NiAs-type CrSb was studied in r²SCAN, where its mean Bader charge (Cr) equals 0.70 e and its mean Bader charge (Sb) equals -0.70 e.
Within r²SCAN, MgIrAl2 (Cmcm) is found to have a reflectance (450 nm) of 46 %, a reflectance (550 nm) of 60 %, a reflectance (633 nm) of 65 % and a reflectance (650 nm) of 65 %.
Within r2SCAN+rVV10, C15H11ClO (P-1) is found to have a mean electron effective mass of 5.20 m_e.
Within r2SCAN+U, CaFePuO6 (P-31c) is found to have a field gradient Vzz (Ca) of -0.72 ×10²¹ V/m², a field gradient's asymmetry (Ca) of 0.00, a quadrupole coupling size (Ca) of 0.714 MHz, a highest NQR line (Ca) of 0.153 MHz, a field gradient Vzz (Fe) of 2.16 ×10²¹ V/m² and a field gradient's asymmetry (Fe) of 0.00.
Sr5La6Ta4O24 (C2/c) was studied in r²SCAN, where its electrons per atom (filled shells, La 5d) equals 1.1, its band centre from the valence band top (filled shells, La 5d) equals -2.37 eV, its electrons per atom (filled shells, La 4f) equals 0.2, its band centre from the valence band top (filled shells, La 4f) equals -1.43 eV, its electrons per atom (filled shells, Ta 5d) equals 2.3 and its band centre from the valence band top (filled shells, Ta 5d) equals -3.23 eV.
KTlAgCl4 (Cmcm) was studied in r2SCAN+rVV10, where its resistivity times mean free path along worst axis equals 326 ×10⁻¹⁶ Ω m².
Within r2SCAN+rVV10, K2NaPaBr8 (P2/m) is found to have a hole mass (at 6° from [10−1]) of 4.9 m_e and a hole mass (at 4° from [101]) of 48 m_e.
Ni2PdCuN (P4/mmm) was studied in r²SCAN, where its calculated band gap equals 0.00 eV.
Sr2Au3Zn5 (Ibam) was studied in r²SCAN, where its width of hyperbolic range equals 0.00 eV and its mean interband ε2 from 800 to 2500 nm equals 41.
K2AuNbSe4 (Fddd) was studied in r2SCAN+rVV10, where its electrons per atom (filled shells, K 3p) equals 6.0, its band centre from the valence band top (filled shells, K 3p) equals -13.76 eV, its electrons per atom (filled shells, Au 5d) equals 9.6, its band centre from the valence band top (filled shells, Au 5d) equals -3.70 eV, its electrons per atom (filled shells, Nb 4d) equals 4.1 and its electrons per atom (filled shells, Se 4p) equals 4.6.
Within r²SCAN, NbCoRhIn (F-43m) is found to have a magnetisation of 0.37 T and a spin polarisation at Fermi level of 100 %.
ScHf2Ga2 (P4/mbm) was studied in r²SCAN (remark: metallic, and in good metals electrons carry most of the heat), where its bulk over shear modulus equals 1.56, its longitudinal sound speed equals 4.80 km/s, its transverse sound speed equals 2.82 km/s, its mean sound speed equals 3.13 km/s, its Debye temperature equals 346 K and its minimum lattice thermal conductivity equals 0.80 W/(m K).
Within r²SCAN, TiPd8Sn2 (C2/m) is found to have a plasma frequency of 3.04 eV, a rms Fermi velocity of 3.53 ×10⁵ m/s, a resistivity times mean free path of 21.0 ×10⁻¹⁶ Ω m², a lowest plasma frequency of 2.67 eV, a highest plasma frequency of 3.55 eV and a resistivity times mean free path along best axis of 15.8 ×10⁻¹⁶ Ω m².
Within r²SCAN, Ca8Pd3Pt2 (Cmmm) is found to have a reflectance (450 nm) of 53 %, a reflectance (550 nm) of 63 %, a reflectance (633 nm) of 64 % and a reflectance (650 nm) of 65 %.
Within r2SCAN+U, TiVO4 (P2/c) is found to have a formation energy of -2.85 eV/atom.
PuOs2Si2 (I4/mmm) was studied in r²SCAN, where its mean Bader basin volume (Pu) equals 19.4 Å³, its mean Bader basin volume (Os) equals 20.6 Å³ and its mean Bader basin volume (Si) equals 12.1 Å³.
HfZrIn (I4mm) was studied in r²SCAN, where its reflectance (450 nm) equals 56 %, its reflectance (550 nm) equals 53 %, its reflectance (633 nm) equals 53 % and its reflectance (650 nm) equals 53 %.
ErCu4Ag (F-43m) was studied in r²SCAN, where its electrons per atom (filled shells, Er 5d) equals 2.6, its band centre from the Fermi level (filled shells, Er 5d) equals -2.76 eV, its electrons per atom (filled shells, Cu 3d) equals 9.7, its band centre from the Fermi level (filled shells, Cu 3d) equals -3.14 eV, its electrons per atom (filled shells, Ag 4d) equals 9.8 and its band centre from the Fermi level (filled shells, Ag 4d) equals -5.15 eV.
Within r²SCAN, Ca8InSn2 (C2/m) is found to have a site moments (In) of -0.05 μB.
Within r²SCAN, TiNb2Te4 (C2/m) is found to have a magnetisation of 0.088 T and a spin polarisation at Fermi level of 42 %.
Within r²SCAN, Mn3Fe (I4/mmm) is found to have a mean Bader charge (Mn) of 0.12 e and a mean Bader charge (Fe) of -0.36 e.
Pt2MnIn (Pmmn) was studied in r²SCAN, where its nearest neighbours (Pt–Mn) equals 2.75 Å and its nearest neighbours (Pt–In) equals 2.79 Å.
Within r2SCAN+rVV10, CaCeCuSe3 (Cmcm) is found to have a nearest neighbours (Cu–Se) of 2.43 Å, a nearest neighbours (Ce–Se) of 2.94 Å and a nearest neighbours (Ca–Se) of 3.00 Å.
Within r²SCAN, TlMg(SO4)2 (R-3) is found to have a net magnetic moment of 0.00 μB/atom.